Simulation summary

Compound	Symmetry	Case	Method	Remark	Energy of substitution [eV]
AgAuS	P21/m	Te substituting for S, 1 in 12	SG4	doubtful: it includes the strain energy of another functional's geometry	0.24
Ga4As3Sb	Cm	selenium on the antimony site (SeSb) (site 2 of 2), 1/6 substitution	GGA-PBEsol	-	-0.40
hexagonal WC	P-6m2	Mn substituting for W, 1 in 18	PET-OMat-S (machine-learned potential)	-	1.12
Cu2CdSnS3Se	Cm	aluminum on the tin site (AlSn), 1/4 substitution	PET-OMat-S+D3(BJ) (machine-learned potential)	-	-1.52
Hf4SnSe8Te2	P3m1	As substituting for Te (site 1 of 2), 1 in 6	rVV10	-	0.91
Ag2CdSnS4	Pmn21	Zn substituting for Ag, 1 in 8	SevenNet-0 (machine-learned potential)	-	-1.14
PdAu3Ag5Sn3	P3m1	indium on the palladium site (InPd), 1/4 substitution	PET-OMAD-S (machine-learned potential)	-	0.03
YPdZn	P31m	Ga substituting for Zn, 1 in 9	HSE06	-	-0.57
A15 Ta3Au	-	silver on the gold site (AgAu), 1/8 substitution	PET-OMat-S (machine-learned potential)	-	1.20
rhombohedral KNbO3	R3m	selenium on the oxygen site (SeO), 1/21 substitution	mBEEF	doubtful: it includes the strain energy of another functional's geometry	4.29
Sc5ZrRh6	C2/m	palladium on the rhodium site (PdRh) (next to 6 Sc and 2 Zr), 1/18 substitution	HSE06	doubtful	0.62
Zn6S2Se3Te	Cm	Br substituting for Se (site 2 of 3), 1 in 9	PET-OMat-S (machine-learned potential)	-	0.60
Ca2Ni4ZnP3	C222	selenium on the phosphorus site (SeP) (5-fold site), 1/9 substitution	r2SCAN+SOC	doubtful: it includes the strain energy of another functional's geometry	0.12
Ba2In2O5	C2/m	gallium on the indium site (GaIn), 1/8 substitution	HSE06	-	-0.85
β-SnTe	-	iodine on the tellurium site (ITe), 1/16 substitution	HSE06	doubtful: it includes the strain energy of another functional's geometry	0.61
stannite Cu2CdSnS4	-	gold on the copper site (AuCu), 1/8 substitution	SevenNet-0 (machine-learned potential)	-	0.77